Within r2SCAN+rVV10, the lanthanum zinc oxide La<sub>3</sub>ZnO (Cmcm) is found to have a formation energy from the elements of -1.35 eV per atom.
Within r2SCAN, CaLu2ZrN4 (Fmm2) is found to have a formation energy from the elements of -1.88 eV per atom.